Simulation summary

| formula | case | method | remark | result |
|---|---|---|---|---|
| interstitial H in amorphous In-W-Zn oxide (In:W:Zn = 3:1:2) | 155-atom sample no. 1 | HISS | a learned potential made the glass; the activation energy is too high, to judge by measurements on In-Ga-Zn oxides | long-range migration barrier from the lowest-energy site, charge state +1 1.12 eV |
| H interstitial in 2:1:3 (In:Ga:Zn) amorphous In-Ga-Zn oxide | 162-atom sample no. 1 | DD-PBE0 | a learned potential made the glass; the activation energy is too high, to judge by measurements | long-range migration barrier from the lowest-energy site, charge state +1 1.36 eV |
| H interstitial in 3:1:2 (In:Al:Zn) amorphous In-Al-Zn oxide | 154-atom sample no. 6 | HSE06 (relaxed in HSE06) | a learned potential made the glass; the activation energy is too high, to judge by measurements on In-Ga-Zn oxides | long-range migration barrier from the lowest-energy site, charge state +1 1.13 eV |
| H interstitial in 4:1:1 (In:Ga:Sn) amorphous In-Ga-Sn oxide | 155-atom sample no. 3 | DD-PBE0 | a learned potential made the glass; the activation energy is too high, to judge by measurements on In-Ga-Zn oxides; the highest saddle's energy is only estimated | long-range migration barrier from the lowest-energy site, charge state +1 1.32 eV |
| H interstitial in 4:1:1 (In:Sn:Zn) amorphous In-Sn-Zn oxide | 150-atom sample no. 1 | HISS | a learned potential made the glass; the activation energy is too high, to judge by measurements on In-Ga-Zn oxides | long-range migration barrier from the lowest-energy site, charge state +1 1.40 eV |
| an O vacancy in amorphous In-Ga-Zn oxide (In:Ga:Zn = 10:1:1) | 177-atom sample no. 1 | hybrid DFT (HSE06) | a learned potential made the glass; not checked against measurements; a lower path may be missing | long-range migration barrier from the lowest-energy site, charge state +2 1.76 eV |